DFT-r2SCAN predicts that Ti2CoSi2 (P4/mbm) has a volume of 13.6 Å³/atom.
DFT-HSE06 gives CsScGeS4 (P21/m) a calculated band gap of 2.72 eV.
DFT-r2SCAN gives YGa3 (R-3m) a unscreened plasma energy of free electrons of 3.79 eV, a least unscreened plasma energy over polarisations of 3.42 eV, a lowest plasmon of 14.18 eV, a plasmonic quality −ε1/ε2 at 633 nm of 0.43, a sunlight absorbed by an opaque piece of 31 % and a daylight through a 10 nm film of 14 %.
r2SCAN+rVV10 gives BaPdThSe3 (Cmcm) a distance to the next valence band of 0.21 eV.
DFT-r2SCAN gives Cs3ScV2O8 (P-3m1) a nearest neighbours (V–O) of 1.66 Å, a nearest neighbours (Sc–O) of 2.13 Å and a nearest neighbours (Cs–O) of 2.94 Å.
DFT-HSE06 predicts that Cs4PtTe (P4/mmm) has a calculated least direct gap of 2.27 eV, a calculated band gap with spin-orbit coupling of 1.86 eV and a calculated least direct gap with spin-orbit coupling of 1.86 eV.
DFT-r2SCAN gives TaW4Cr (P4/mmm) an interband ε2 (3 eV) of 20 and an interband ε2 (5 eV) of 22.
DFT-r2SCAN gives Rb3H3P2O8 (C2/m) an energy above hull of 0.0 meV/atom, a cohesive energy of 4.50 eV/atom and a density of 3.27 g/cm³.
DFT-r2SCAN gives U2Sn2S7 (Imm2) a distance to the next valence band of its spin of 0.02 eV.
DFT-r2SCAN gives Ag2SnAsS4 (P1) a reflectance (450 nm) of 38 %, a reflectance (550 nm) of 37 %, a reflectance (633 nm) of 33 % and a reflectance (650 nm) of 32 %.
DFT-HSE06 gives Bi2FeF8 (C2/m) a sizes of the largest moments within atomic spheres (Fe) of 3.45 μB.
DFT-r2SCAN gives ZrAl (Pbcm) an interband ε2 (3 eV) of 13 and an interband ε2 (5 eV) of 9.4.
r2SCAN+rVV10 predicts that the 189Os Mössbauer spectrum of RbOsOCl4 (C2/m) has an isomer shift against a source of ¹⁸⁹Ir (Os) of 0.14 mm/s.
r2SCAN+rVV10 gives TlAg2RuBr8 (P2/m) a log moment slope with log volume of 1.48 and a hydrostatic bulk modulus of 20.2 GPa.
r2SCAN+rVV10 gives Tl3Y2BiS6 (C2/m) a nearest neighbours (Y–S) of 2.75 Å, a nearest neighbours (Bi–S) of 2.82 Å and a nearest neighbours (Tl–S) of 3.16 Å.
DFT-r2SCAN gives LaPdPtGa (P-6m2) an interband ε2 (3 eV) of 11 and an interband ε2 (5 eV) of 7.8.
r2SCAN+rVV10 shifted to the HSE06 gap gives KHoS2 (R-3m) a refractive index at long wavelengths of 2.15, an electronic permittivity of 4.62, a refractive index at 589 nm of 2.24, a birefringence at long wavelengths of 0.098, a birefringence at 589 nm of 0.123 and a Abbe number of 17.
DFT-r2SCAN gives VMo2Cr3 (Cmmm) a nearest neighbours (Mo–Cr) of 2.57 Å and a nearest neighbours (V–Cr) of 2.58 Å.
DFT-r2SCAN predicts that Ca2Mg(BO3)2 (C2/m) has a quadrupole coupling size (Mg) of 4.22 MHz, a highest NQR line (Mg) of 1.19 MHz, a field gradient Vzz (B) of 2.74 ×10²¹ V/m², a field gradient's asymmetry (B) of 0.09, a quadrupole coupling size (B) of 2.69 MHz and a highest NQR line (B) of 1.34 MHz.
DFT-r2SCAN predicts that Au6InGe2 (C2/m) has a formation energy of 0.01 eV/atom.
r2SCAN+U gives CrSn2F11 (Iba2) an electron mass (along b) of 2.2 m_e, an electron mass (along c) of 7.4 m_e and an electron mass (along a) of 7.6 m_e.
r2SCAN+rVV10 predicts that K5LiBr6 (C2/m) has a hole mass (along [101]) of 2.8 m_e, a hole mass (along b) of 3.5 m_e and a hole mass (along [10−1]) of 3.5 m_e.
DFT-r2SCAN gives Ag6Zn3In (P21/m) an electrons per atom (filled shells, Ag 4d) of 9.8, a band centre from the Fermi level (filled shells, Ag 4d) of -5.26 eV, an electrons per atom (filled shells, Zn 3d) of 10, a band centre from the Fermi level (filled shells, Zn 3d) of -7.83 eV, an electrons per atom (filled shells, In 5s) of 1.3 and a band centre from the Fermi level (filled shells, In 5s) of -5.90 eV.
DFT-r2SCAN predicts that TiCrRh6 (P4/mmm) has a mean Bader basin volume (Ti) of 8.8 Å³, a mean Bader basin volume (Cr) of 9.6 Å³ and a mean Bader basin volume (Rh) of 15.3 Å³.
r2SCAN+U+rVV10 shifted to the HSE06 gap gives Hg3VS2F6 (C2/m) an onset of direct absorption at 1 per μm of 4.51 eV, a calculated onset above band gap of 1.45 eV, an onset of direct absorption at 10 per μm of 4.78 eV, a direct absorption at 589 nm of 0.00 per μm and an efficiency of an ideal solar cell 0.5 μm thick by direct absorption of 0.4 %.
r2SCAN+SOC gives Li2LaAtO6 (R-3) a valence spin splitting of 0.00 meV, a valence spin splitting coefficient α of 0.00 eV Å, a conduction spin splitting of 0.00 meV and a conduction spin splitting coefficient α of 0.00 eV Å.
DFT-r2SCAN predicts that Sc12Cu5Sn (Immm) has a mean Bader basin volume (Sc) of 15.8 Å³, a mean Bader basin volume (Cu) of 27.5 Å³ and a mean Bader basin volume (Sn) of 43.1 Å³.
DFT-r2SCAN predicts that YMgCo2Ni2 (Imm2) has a mean Bader basin volume (Y) of 14.3 Å³, a mean Bader basin volume (Mg) of 6.0 Å³, a mean Bader basin volume (Co) of 16.1 Å³ and a mean Bader basin volume (Ni) of 16.7 Å³.
DFT-r2SCAN gives La3Pt2Zn2Si4 (Immm) an interband ε2 (0.5 eV) of 47, an interband ε2 (0.75 eV) of 34, an interband ε2 (1 eV) of 26, an interband ε2 (1.25 eV) of 21, an interband ε2 (1.5 eV) of 14 and an interband ε2 (2 eV) of 17.
DFT-r2SCAN gives CuAg6Zn5 (Immm) a permittivity at 633 nm (ε1) of -14 and a permittivity at 633 nm (ε2) of 4.2.
DFT-r2SCAN gives Sm2Pt3Ge5 (Ibam) a states at Fermi level with spin-orbit coupling of 0.23 per eV per atom.
DFT-r2SCAN predicts that Ca2TaWO6 (P21/m) has a mean spins with what they induce (W) of 2.62 μB.